1. α-GaN, Hᵢ–Ca_Ga pair, charge +1, spin 1/2, about C1 symmetry, nucleus: N with 3 Ga at 1.96 to 1.98 Å and 1 Ca at 2.28 Å, with the most spin: PBEsol on HSE06 geometries ¹⁴N isotropic hyperfine coupling constant 10.6 MHz, axial part b of the ¹⁴N hyperfine interaction (A∥ = a_iso + 2b) 15.4 MHz, quadrupolar coupling constant CQ for nitrogen-14 0.29 MHz, atomic spin population (Voronoi partitioning) 0.336 electrons
2. bare Nb(110), ordered monolayer of the thiol C12H26S (R-SH → RS* + ½ H2, R = dodecyl), 4.34 molecules per nm², 1 per cell: rev-vdW-DF2 n(gauche) for the tail bonds 0 per cell, mean number of surface anchoring bonds 4 per molecule, average adsorbate–substrate bond length d(S–Nb) 2.59 Å
3. pristine β-Si₃N₄(0001), C atom (bonded to H and 2 O, and to N of the surface) of intact adsorbed HCOOH, adsorbate coverage of 0.67 per nm²: r2SCAN ΔSCF on r2SCAN+rVV10 geometries (remark: its lab check passed, but had no case like this; the surface is metastable, as it has a lower form; at best metastable, as a reacted form is lower) C 1s binding energy (referenced to the vacuum level of the adsorbate-free surface, calibrated to one measured line) 294.60 eV
4. a-InGaZnO₄ at a low density of 5.53 g/cm³, O atom (neighbours Ga at 1.90 Å (which has 4 O), Ga at 1.97 Å (4 O), Zn at 2.09 Å (4 O), In at 2.36 Å (5 O)), defect-free quenched configuration #8, spectral broadening 1 eV, measured ZnO peak used as the energy calibration standard: r2SCAN with half a core hole (remark: not checked against measurements; a learned potential made the glass) cross section at the 1st of 2 maxima in the O K-edge NEXAFS spectrum 1.51 Mb, oxygen K-edge photoabsorption cross section at peak 2 of 2 0.65 Mb